trigonal CsCdIrCl6 (P312), in the unit cell of CsMgIrCl6
functional: SevenNet-l3i5+D3(BJ) (machine-learned potential)
elastic constant C11: 38.41 GPa
elastic constant C12: 25.75 GPa
elastic constant C13: 20.74 GPa
elastic constant C33: 34.02 GPa
elastic constant C44: 3.74 GPa

AuAgO2 (R-3m)
functional: DFT (LDA)
remark: doubtful: the cell is unstable against strain in DFT
elastic constant C11: 149.8 GPa
elastic constant C12: 147.6 GPa
elastic constant C13: 130.6 GPa
elastic constant C33: 260.2 GPa
elastic constant C44: 5.87 GPa

rhombohedral MoTe2F (R-3m)
functional: PET-OMat-S (machine-learned potential)
elastic constant C11: 82.00 GPa
elastic constant C12: 21.83 GPa
elastic constant C13: 64.25 GPa
elastic constant C33: 236.2 GPa
elastic constant C44: -15.17 GPa

Pb2CuReO6 (Fm-3m)
functional: PET-OMat-S (machine-learned potential)
elastic constant C11: 93.68 GPa
elastic constant C12: 134.5 GPa
elastic constant C44: 37.70 GPa

trigonal CaCd3Se2Te2 (P3m1)
functional: DFT (r2SCAN)
remark: doubtful: the cell is unstable against strain in DFT
elastic constant C11: 52.98 GPa
elastic constant C12: 32.59 GPa
elastic constant C13: 29.63 GPa
elastic constant C33: 69.80 GPa
elastic constant C44: -10.57 GPa

fcc Ta
functional: DFT-PBEsol
remark: doubtful: the cell is unstable against strain in DFT
elastic constant C11: 105.1 GPa
elastic constant C12: 246.7 GPa
elastic constant C44: 51.76 GPa

cubic ZrRuFeSi (F-43m)
functional: SevenNet-0 (machine-learned potential)
elastic constant C11: 229.1 GPa
elastic constant C12: 163.0 GPa
elastic constant C44: -10.91 GPa

tetragonal Na2InScSe4 (I-4), in the unit cell of Na2InGaSe4
functional: DFT-PBEsol
elastic constant C11: 59.17 GPa
elastic constant C12: 36.37 GPa
elastic constant C13: 29.74 GPa
elastic constant C33: 18.61 GPa
elastic constant C44: 6.69 GPa

hexagonal MgZrPt (P-62m)
functional: SevenNet-l3i5 (machine-learned potential)
elastic constant C11: 108.3 GPa
elastic constant C12: 124.5 GPa
elastic constant C13: 110.6 GPa
elastic constant C33: 115.3 GPa
elastic constant C44: 28.09 GPa

ZrFe2Sn (Fm-3m), on the lattice of ZrRu2Sn
functional: DFT (r2SCAN)
remark: doubtful: the cells may be in different spin or electronic states, so their differences needn't come from the stated change
elastic constant C11: 51.84 GPa
elastic constant C12: 148.4 GPa
elastic constant C44: 85.64 GPa

Hf3Ta2RuN6 (P3m1)
functional: SevenNet-l3i5 (machine-learned potential)
elastic constant C11: 394.7 GPa
elastic constant C12: 205.6 GPa
elastic constant C13: 148.8 GPa
elastic constant C33: 408.3 GPa
elastic constant C44: -300.8 GPa

rhombohedral Ni2AgCu3Al2 (R3m)
functional: SevenNet-l3i5 (machine-learned potential)
elastic constant C11: 221.3 GPa
elastic constant C12: 112.4 GPa
elastic constant C13: 94.59 GPa
elastic constant C33: 211.9 GPa
elastic constant C44: 22.79 GPa

tetragonal MgNa2SiSe4 (I-42m), in the unit cell of MgAg2SiSe4
functional: DFT-PBEsol
elastic constant C11: 59.56 GPa
elastic constant C12: 51.23 GPa
elastic constant C13: 52.11 GPa
elastic constant C33: 59.68 GPa

Co2Mg3 (P-3m1)
functional: DFT-PBEsol
remark: doubtful: the cell is unstable against strain in DFT
elastic constant C11: 37.28 GPa
elastic constant C12: 135.4 GPa
elastic constant C13: 31.98 GPa
elastic constant C33: 95.70 GPa
elastic constant C44: 16.37 GPa

Ru (Pm-3n)
functional: PET-OMat-S (machine-learned potential)
remark: doubtful: the cell is unstable against strain in DFT
elastic constant C11: 451.8 GPa
elastic constant C12: 192.9 GPa
elastic constant C44: -186.6 GPa

hexagonal MnAl2Sn (P6_3/mmc)
functional: MACE-MPA-0 (machine-learned potential)
elastic constant C11: 77.20 GPa
elastic constant C12: 128.1 GPa
elastic constant C13: 8.91 GPa
elastic constant C33: 145.0 GPa
elastic constant C44: 34.36 GPa

rhombohedral Cs3In3As2 (R-3m)
functional: PET-MAD-S 1.6 (machine-learned potential)
elastic constant C11: 34.66 GPa
elastic constant C12: 26.18 GPa
elastic constant C13: 12.63 GPa
elastic constant C33: 39.45 GPa
elastic constant C44: -0.25 GPa

cubic PdAl2 (Fm-3m)
functional: EAM (force field)
elastic constant C11: 65.15 GPa
elastic constant C12: 82.07 GPa
elastic constant C44: -43.91 GPa

MnPt2Sn (Fm-3m)
functional: PET-OMat-S (machine-learned potential)
remark: doubtful: the cell is unstable against strain in DFT
elastic constant C11: 111.8 GPa
elastic constant C12: 162.5 GPa
elastic constant C44: 52.22 GPa

Sr6IrO (P-31m), on the lattice of Ba6IrO
functional: DFT (r2SCAN)
elastic constant C11: 10.28 GPa
elastic constant C12: 2.23 GPa
elastic constant C13: 0.64 GPa
elastic constant C33: 44.61 GPa
elastic constant C44: 1.56 GPa

rhombohedral Sr2MgRhO6 (R-3)
functional: SevenNet-l3i5 (machine-learned potential)
elastic constant C11: 142.6 GPa
elastic constant C12: 147.6 GPa
elastic constant C13: 89.31 GPa
elastic constant C33: 192.0 GPa
elastic constant C44: 39.11 GPa

tetragonal Ba2Ni4Zn3Ga (P-4m2)
functional: SevenNet-0 (machine-learned potential)
elastic constant C11: 91.41 GPa
elastic constant C12: 37.10 GPa
elastic constant C13: 51.99 GPa
elastic constant C33: 79.15 GPa
elastic constant C44: -95.25 GPa

trigonal Fe3Al2Ga (P-3m1)
functional: DFT (r2SCAN)
remark: doubtful
elastic constant C11: 193.4 GPa
elastic constant C12: 71.22 GPa
elastic constant C13: 80.41 GPa
elastic constant C33: 209.0 GPa
elastic constant C44: -115.0 GPa
orbital moment of the most magnetic element: 0.057 μB

Ir5Ni2Si2Ge2 (P3m1)
functional: MACE-MPA-0 (machine-learned potential)
elastic constant C11: 300.9 GPa
elastic constant C12: 299.9 GPa
elastic constant C13: 172.7 GPa
elastic constant C33: 301.5 GPa
elastic constant C44: -8.48 GPa